Simulation summary

r2SCAN predicts that HfVCd (I4mm) has a density of states within about 0.2 eV of the Fermi energy of 0.883 states/eV per atom and an average electron speed at the Fermi level of 2.805 10⁵ m/s.

PBE gives In2PtSr (Cmcm) a density of states within about 0.2 eV of the Fermi energy of 0.440 states/eV per atom.

r2SCAN predicts that B1 HfN has a density of states within about 0.2 eV of the Fermi energy of 0.294 states/eV per atom, an average electron speed at the Fermi level of 11.20 10⁵ m/s, a polycrystalline shear modulus in the Voigt-Reuss-Hill approximation of 170.9 GPa, a Young's modulus (Voigt–Reuss–Hill average) of 429.0 GPa, a C11 of 630.3 GPa and a C12 of 122.8 GPa. In the lab, it shows a shear modulus of 202 GPa (cubic), a Young's modulus of 420 GPa (ceramic, 298 K, stoichiometric, porosity unknown), a C11 of 679 GPa (rock salt) and a C12 of 119 GPa (rock salt).

PBEsol+D3 gives BiLiS3 (R-3c) a density of states within about 0.2 eV of the Fermi energy of 0.966 states/eV per atom.

WC predicts that hexagonal MoP has a density of states within about 0.2 eV of the Fermi energy of 0.375 states/eV per atom and an average electron speed at the Fermi level of 6.438 10⁵ m/s.

PBE gives N2VW (P4/mmm) a density of states within about 0.2 eV of the Fermi energy of 0.729 states/eV per atom, an average electron speed at the Fermi level of 4.241 10⁵ m/s, a spin polarisation near the Fermi level of 18.14 % and a largest single-site spin moment (m_max) of 0.942 Bohr magnetons.

PBEsol predicts that CuZr (Pm-3m) (+3% biaxial strain in (111), no Poisson relaxation) has a density of states within about 0.2 eV of the Fermi energy of 1.433 states/eV per atom, an average electron speed at the Fermi level of 2.841 10⁵ m/s, a largest single-site spin moment (m_max) of 0.000 Bohr magnetons, a strain energy of 24.78 meV/atom and a mean in-plane stress (negative in compression) of 7.604 GPa.

LDA predicts that Ca2N (R-3m) has a density of states within about 0.2 eV of the Fermi energy of 0.290 states/eV per atom and an average electron speed at the Fermi level of 4.700 10⁵ m/s.

PBE gives Fe2Ni (I4/mmm) (at 1.5 GPa) a density of states within about 0.2 eV of the Fermi energy of 0.805 states/eV per atom, an average electron speed at the Fermi level of 3.609 10⁵ m/s, a spin polarisation near the Fermi level of -35.50 % and a largest single-site spin moment (m_max) of 2.528 Bohr magnetons.

LDA gives CrPTi (P-62m) a density of states within about 0.2 eV of the Fermi energy of 0.535 states/eV per atom.

PBEsol predicts that TiHf2Si6 (C222) (on the lattice of TiTa2Si6) has a density of states within about 0.2 eV of the Fermi energy of 0.364 states/eV per atom.

SCAN gives Ag (Im-3m) (remark: doubtful) a density of states within about 0.2 eV of the Fermi energy of 0.268 states/eV per atom.

PBEsol predicts that Al3Ni3TaTi (R3m) has a density of states within about 0.2 eV of the Fermi energy of 0.325 states/eV per atom.

MS2 predicts that CoRh (P-6m2) (biaxially strained by -2% in the (0001) plane) has a density of states within about 0.2 eV of the Fermi energy of 0.970 states/eV per atom, an average electron speed at the Fermi level of 4.074 10⁵ m/s, a spin polarisation near the Fermi level of -45.03 % and a largest single-site spin moment (m_max) of 2.091 Bohr magnetons.

r2SCAN predicts that C2N3TaTi4 (R3m) has a density of states within about 0.2 eV of the Fermi energy of 0.369 states/eV per atom.

PBEsol gives Sr2RuNbO6 (I4/m) (-3% uniaxial strain along [110], other dimensions held) a density of states within about 0.2 eV of the Fermi energy of 0.328 states/eV per atom, a spin polarisation near the Fermi level of -70.68 %, a largest single-site spin moment (m_max) of 0.740 Bohr magnetons, a strain energy of 13.44 meV/atom and a uniaxial stress (+ tensile, − compressive) of -11.78 GPa.